Computed values

In5Sb4As [R3m, No. 160] (uniaxially strained by -1.5% along [0001]) was studied in PET-OMat-S (machine-learned potential), where its strain energy equals 1.697 meV per atom and its uniaxial stress σ (positive in tension) equals -1.005 GPa.